First-principles data

According to HSE06 hybrid DFT, the (010) surface of CoCu4Al5 [C2/m] (4.0 Å film) has a calculated band gap of 0.0 eV.
At the HISS+SOC level, BaInGa2Ge(1 0 0) [C2, #5] (film 4.8 angstroms in thickness) (remark: doubtful) shows a density of states within about 0.2 eV of the Fermi energy of 0.721 states/eV per atom.
According to DFT-LDA, a sheet of MnC2O6 [R-3] (1 layer) has a valence band maximum below the vacuum level of 8.1 eV.
At the LMBJ level, ordered Mg0.8Cd0.2Te [R3m, #160] shows a calculated largest spacing between adjacent energy levels near the Fermi level of 2.578 eV and a calculated highest occupied to lowest unoccupied eigenvalue gap of 2.578 eV.
At the GGA-PBEsol level, a lithium dopant on a silver site (next to 2 Ag and 10 Au) in Au13Ag3 [Amm2, #38] (1 out of 6) shows a ΔE_sub of -1.1 eV.
At the r2SCAN meta-GGA level, an aluminum dopant on a boron site in Sr2BN2F [Pnma, #62] (doped with 25% aluminum) shows a calculated largest spacing between adjacent energy levels near the Fermi level of 1.943 eV and a calculated highest occupied to lowest unoccupied eigenvalue gap of 1.943 eV.
According to HSE06 hybrid DFT, InGaTe3(0 0 1) [P21/c, #14] (film 16.6 angstroms in thickness) has an average nearest-neighbour interatomic distance of 2.635 Å, a separation of the film's two opposite outermost atomic planes of 15.77 Å and a shortest interatomic contact of 2.502 Å.
At the MACE-MPA-0 (machine-learned potential) level, a neutral vacancy on the indium sublattice (11-fold site) in ScCoIn5 [P4/mmm, #123] (28-atom supercell, referenced to the pure elements) shows an energy of formation of 0.8 eV.
At the MS-B86bl level, a (111) film of YbIn3 (about 8 Å thick, with Ga for the outermost In) shows a vacuum work function of 3.1 eV.
According to GGA-PBEsol, Zn4Hg4TeSSe6 [Pm, #6] has a cell volume per atom of 26 Å3/atom.
At the HSE06 hybrid DFT level, a neutral nitrogen-on-chlorine antisite defect in H6CoN2Cl2 [Imma, #74] (simulation box of 44 atoms) (remark: doubtful) shows a cell spin magnetic moment of 4 μB.
At the MS0 level, Al4Se3STe2 [Cm, #8] shows a ΔE_f of -0.9 eV/atom.
At the r²SCAN+rVV10 level, a neutral antimony-on-indium antisite defect (site 3 of 3) in In3AlPSb3 [Pmm2, #25] (32-atom supercell, referenced to the pure elements) (remark: doubtful: it includes the strain energy of another functional's geometry) shows an energy of formation of 1.9 eV.
At the r2SCAN meta-GGA level, a nickel dopant on a tin site in stannite-type Cu2HgSnTe4 (1 out of 4) (remark: doubtful: the moment doesn't fit the electron count, so bands are partly filled on this k-mesh) shows a cell spin magnetic moment of 1.749 μB and a maximum spin magnetic moment on a single atom of 0.828 μB.
According to DFT-LDA, a platinum dopant on a zinc site in B1 zinc oxide (1 out of 27) (remark: doubtful: it includes the strain energy of another functional's geometry) has a ΔE_sub of 4.1 eV.
According to PET-OMat-S (machine-learned potential), MoNi5(10-10) [P-62m, #189] (film 3.8 angstroms in thickness) has an E_surf of 2.5 J/m^2.